SiSn [I-4m2]; r2SCAN; formation energy per atom: 0.5 eV/atom
Mg5Cu2O7 [C2/m, no. 12]; PBEsol; formation energy per atom: -2.1 eV/atom
ZnSn2O3 [P4/nmm, no. 129]; rev-vdW-DF2; formation energy per atom: -1.4 eV/atom
Zr2GeSiO8 [I-4m2, no. 119]; MACE-MPA-0 (machine-learned potential); formation energy per atom: -3.0 eV/atom
Ba3P2As4I4 [P3m1, no. 156]; PBE; formation energy per atom: -0.5 eV/atom
Ni6GeSi2 [P-62m, no. 189]; PBE; formation energy per atom: -0.5 eV/atom
Ge2SiC [Cm]; LAK (remark: doubtful: it includes the strain energy of another functional's geometry); formation energy per atom: 0.5 eV/atom
InBN2 [P-4m2]; PBE; formation energy per atom: 0.1 eV/atom
NbVSi2 [Pmmm, no. 47]; PET-OMat-S (machine-learned potential); formation energy per atom: -0.3 eV/atom
IrCuAl5 [Cm, no. 8]; LAK (remark: doubtful: it includes the strain energy of another functional's geometry); formation energy per atom: -0.4 eV/atom
SrCaHf2O6 [P4/mmm, no. 123]; SevenNet-0+D3(BJ) (machine-learned potential); formation energy per atom: -3.4 eV/atom
WSeTe [R3m]; r²SCAN+rVV10 (remark: doubtful: it includes the strain energy of another functional's geometry); formation energy per atom: -0.3 eV/atom
CdTi2SiO6 [P-3m1]; PBEsol; formation energy per atom: -2.2 eV/atom
Na2CoAlO4 [C2/m]; PBEsol; formation energy per atom: -2.0 eV/atom
Ag6CTe [P-6m2, no. 187]; PET-OMat-S (machine-learned potential); formation energy per atom: 0.7 eV/atom
Ta2O5 [Pmmn]; PBEsol (remark: doubtful: it includes the strain energy of another functional's geometry); formation energy per atom: -2.9 eV/atom; vs observed: Ta2O5 (phase not stated): formation enthalpy -486 kcal/mol (298 K)